{"formula": "SnGe11", "sg": "C222, No. 21", "case": "neutral missing Ge atom (site 4 of 5), 24-atom supercell", "xc": "DFT (r2SCAN)", "mean outward shift of the defect site's first shell of neighbours [Å]": -0.202, "largest shift of a host atom [Å]": 0.226}
{"formula": "CdIn2O4", "sg": "I41/amd", "case": "Se substituting for In, 1 in 8", "xc": "hybrid DFT (HSE06)", "computed widest gap near the Fermi level [eV]": 1.778, "computed gap between filled and empty levels [eV]": 0.000}
{"formula": "orthorhombic SiSe2", "sg": "Ibam", "case": "Sb substituting for Si, 1 in 16", "xc": "HSE06+D3(BJ)", "computed widest gap near the Fermi level [eV]": 1.038, "computed gap between filled and empty levels [eV]": 0.978, "net spin moment of the cell [μB]": 1, "largest spin moment on one atom [μB]": 0.210, "lab value": "undoped SiSe2 (phase not stated): band gap = 2.4 eV"}
{"formula": "TiMo7", "sg": "P4/mmm, No. 123", "case": "Nb-on-Mo substitution (site 2 of 4), 1 of 28 replaced", "xc": "BEEF-vdW", "density of states within about 0.4 eV of the Fermi level [states/eV per atom]": 0.606}
{"formula": "Hf4ZrS9Se", "sg": "P3m1", "case": "neutral Hf interstitial, 60-atom cell", "xc": "HSE06+D3(BJ)", "computed widest gap near the Fermi level [eV]": 0.646, "computed gap between filled and empty levels [eV]": 0.000}
{"formula": "MnCo3Se4", "sg": "P-43m", "case": "Cu substituting for Mn, 1 in 4", "xc": "optPBE-vdW", "density of states within about 0.4 eV of the Fermi level [states/eV per atom]": 1.035}
{"formula": "SnGeS2Se2", "sg": "Cm", "case": "sheet, 2 layers", "xc": "r²SCAN+D3(BJ)", "remark": "doubtful", "ionization potential [eV]": 5.95}
{"formula": "YZnAsO", "sg": "R-3m", "xc": "HISS", "electron effective mass [m_e]": 0.35}